compound; space group; case; theory; remark; result
LaY5Bi6; C2/m; Ge substituting for Bi (site 2 of 2), 1 in 18; r²SCAN; -; near-Fermi-level density of states (DOS, window half-width ≈ 0.4 eV) 0.161 states/eV per atom
ordered PbHf0.5Ti0.5O3; No. 2; N-for-O substitution (site 6 of 6), substituted fraction x = 1/24; r²SCAN; -; "net spin magnetization integrated over the cell 1 Bohr magnetons; largest local spin magnetic moment μ_spin 0.653 Bohr magnetons"
pyrophyllite dehydroxylate (Al2Si4O11); -; freestanding sheet, 1-layer-thick film; rVV10; -; cleaving energy 0.26 J m⁻²
Cd2Mn3O8(110); No. 12; thickness t = 10.0 Å; r²SCAN; not the ground state; surface energy per unit area 1.22 J m⁻²